Q: What does transition-state theory on rev-vdW-DF2//r2SCAN+rVV10 give for the reaction O-H* + Ru(tmm)(CO)3 → O-Ru(CO)3(tmm·H)* (Ru(tmm)(CO)3 = tricarbonyl(trimethylenemethane)ruthenium) at a full inhibitor layer of butanoic acid (bound by nPrCOOH + OH* → C4H7O2* + H2O; 3.4 per nm²), less one molecule per cell, on a-SiO2 with an OH site density of 4.1 sites/nm² (1.45 nm² supercell, gas pressure 10 Pa) (remark: not checked against measurements; an unconfirmed saddle; one patch of a glass that a learned potential made; the product can fall back, so it assumes a further step that takes 1 s; the slab has a lower form; with estimated vibrations)?
A: The log10 of the net rate per site in s⁻¹ at 150 °C, ignoring competing reactions is -8.9, the log10 of the net rate per site in s⁻¹ at 250 °C, ignoring competing reactions is -10.0 and the log10 of the net rate per site in s⁻¹ at 350 °C, ignoring competing reactions is -10.7.